Calculations on an O atom (of a hydroxyl; neighbours Ga at 1.86 Å (which has 4 O), Ga at 1.91 Å (4 O); H at 1.046 Å; 1.05 Å from the defect) at an O vacancy holding two H (charge +2; as one H on metal and a hydroxyl; the missing O was bonded to 1 In, 1 Ga and 1 Zn; nearest metals Zn at 1.9 Å, Ga at 2.0 Å, In at 2.5 Å, Ga at 2.7 Å and Ga at 3.1 Å) in amorphous InGaZnO4 with HSE06 on r2SCAN geometries (remark: such values missed their lab check; a learned potential made the glass) yield a quadrupole coupling C_Q of ¹⁷O of 5.68 MHz and a field-gradient asymmetry η of 0.46.